DFT results

Compound; Symmetry; Case; Theory; Remark; Surface energy [J/m²]
Ga3NP2(010) surface; Imm2; film thickness 21.9 Å; HSE06; -; 0.8
Sn2Ge3S2Se3; Cm; (010) surface, 4.0 Å film; MACE-MPA-0 (machine-learned potential); -; 0.1
cesium mercury bromide Cs2HgBr; Cmcm; (001) surface, film thickness 10.3 Å; HSE06; doubtful: it includes the strain energy of another functional's geometry; 0.1
NiCuAl3 intermetallic; R3m; (11-20) surface, film thickness 4.2 Å; r²SCAN+rVV10; -; 1.7
Sc3Sb2S(11-20) surface; P-3m1; film thickness 7.8 Å; r2SCAN; -; 1.0
zirconium palladium telluride Zr6PdTe2; P-62m; (10-10) surface, film thickness 6.7 Å; r2SCAN; -; 1.3
ScAuIn intermetallic; P-6m2; (11-20) surface, film thickness 7.0 Å; HSE06; doubtful: it includes the strain energy of another functional's geometry; 1.2
LaRhIn2; Cmcm; (001) surface, 15.8 Å film; MACE-MPA-0 (machine-learned potential); -; 1.0
LaYAgCu intermetallic; P4mm; (110) surface, film thickness 7.5 Å; HISS; doubtful: it includes the strain energy of another functional's geometry; 0.9
Y3IrAg2 intermetallic; P-3m1; (10-10) surface, film thickness 4.3 Å; r2SCAN; -; 1.2
Co2PdNi2 intermetallic; R-3m; (10-11) surface, film thickness 6.6 Å; PET-OMat-S (machine-learned potential); -; 2.1
LaRu2GeN(100) surface; Cmcm; film thickness 7.9 Å; HSEsol; doubtful: it includes the strain energy of another functional's geometry; 1.9